We ran ωB97M-V/SMD//B3LYP-D4 on the reaction of H3PO4 with Si(OH)F2–OSiH3 (model compound for SiO2) that cleaves the Si–O linkage in aqueous solution (2 further explicit waters, etchant at 1 mol/L, associative path) (remark: this method missed its lab check) and found that its electronic energy of the product complex relative to the isolated reactants is -26.5 kJ mol⁻¹.
We ran ωB97M-V/SMD//B3LYP-D4 on Si–N bond cleavage in the silicon oxynitride cluster model Si(OSiH3)(NH2)2-NHSiH3 by H2F3⁻ in aqueous solution (3 further explicit waters, etchant at 1 mol/L, associative path) (remark: this method missed its lab check) and found that its electronic energy of the product complex relative to the isolated reactants is -201.4 kJ mol⁻¹.
When the aqueous cleavage of the Si-Ge bond of SiF3-Ge(SiH3)3 (a cluster model of SiGe) by water (3 further explicit waters, in pure water, associative path) is calculated with ωB97M-V/SMD//B3LYP-D4 (remark: this method missed its lab check), the electronic energy of the product complex relative to the isolated reactants is -113.8 kJ mol⁻¹.
When aqueous Si-N acid hydrolysis of Si(NH2)3-NH2 (SiN cluster model) with H3O⁺ (1 further explicit water, etchant at 1 mol/L, associative path) is calculated with ωB97M-V/SMD//B3LYP-D4 (remark: this method missed its lab check; with so few waters the separated reactants lie too high, so the etchant seems too reactive), the electronic energy of the product complex relative to the isolated reactants is -235.1 kJ mol⁻¹.